Q: What does DFT (r2SCAN) give for orthorhombic O2Sr [Immm] (in the CaO2 lattice)?
A: The computed energy gap is 2.75 eV.

Q: What does HSE06+BSE give for trigonal BaCl6LaNa [P3] (remark: doubtful)?
A: The lowest direct exciton binding energy is 1.419 eV, the lowest optically allowed excitonic transition energy is 4.831 eV and the refractive index n at 589 nm with electron-hole interaction is 1.856.

Task: estimate the PET-OMat-S (machine-learned potential) result for cubic AuCu4Zr [F-43m].
Answer: V/N 14.1 Å³/atom

Task: estimate the DFT (PBEsol) result for ScLa2 [I4/mmm].
Answer: enthalpy of formation 0.06 eV per atom

Q: What does hybrid DFT (HSE06) give for MgGeTe2 [P63mc]?
A: The computed minimum direct energy gap is 2.126 eV.

Task: estimate the DFT (PBEsol) result for Hf2Ti2CN2 [Imm2].
Answer: density of states N(E) averaged over approximately E_F ± 0.2 eV 0.559 states/eV per atom, shear modulus (VRH average) 132.7 GPa, isotropic Young's modulus in the Voigt–Reuss–Hill (VRH) scheme 333.4 GPa, ν_H 0.256, polycrystalline longitudinal sound velocity 6.486 km s⁻¹ and speed of sound (shear waves, polycrystal) 3.713 km s⁻¹

Q: What does DFT (r2SCAN) give for monoclinic F6K3NaRb2 [C2]?
A: The frequency of the highest optical mode at Γ in the computed cell is 339.3 cm^-1.

Task: estimate the r2SCAN+D3(BJ) result for orthorhombic N3Nb4 [Cmmm].
Answer: density of states N(E) averaged over approximately E_F ± 0.2 eV 0.471 states/eV per atom

Q: What does MS-B86bl give for Hf2PdPt3 [P4mm] (on the lattice of Hf2PdAu3)?
A: The computed energy gap is 0.00 eV.

Q: What does DFT (r2SCAN) give for orthorhombic Co3Cu2In2Ni [Fmmm]?
A: The net magnetization is 0.60 μB/atom.

Q: What does PET-OMAD-S (machine-learned potential) give for monoclinic GeNb2Si3W2 [Pm]?
A: The bulk elastic modulus is 177 GPa.

Q: What does DFT (r2SCAN) give for triclinic BiGeSb3SiZn2 [P1]?
A: The V/N is 28.7 Å³/atom.